First-principles data

Formula, Space group, System, Method, Result
NiIn2GeO6, R3, absolute temperature 300 K, r2SCAN+U, median mean free path (MFP) of heat-conducting phonons 92 nm; κ-weighted median phonon speed 3.3 km/s; median τ_ph (heat carriers) 21 ps
MgZnMnO4, Imma, -, r2SCAN+U, phonon cutoff frequency 736 cm⁻¹; highest long-wavelength LO phonon frequency ω_LO 736 cm⁻¹; mean vibrational frequency 404 cm⁻¹; Debye temperature from the mean lattice vibrational frequency 775 K; largest phonon band gap 0 cm⁻¹; zero-point energy 75.1 meV atom⁻¹
CsGd2Ag3Se5, Cmcm, absolute temperature 300 K, r2SCAN+rVV10, phonon thermal conductivity 0.99 W m-1 K-1; lattice thermal conductivity without isotope scattering 0.99 W m-1 K-1; κ_L at 100 nm grain size 0.74 W m-1 K-1; thermal diffusivity due to phonons 0.65 mm²/s; constant-volume heat capacity 1.53 MJ/(m³ K); heat-capacity-weighted anharmonic phonon linewidth as a percentage of frequency 4.1
TiTaC2, R-3m, -, PBEsol with spin–orbit coupling, electron-phonon resistivity at 300 K 14 μΩ cm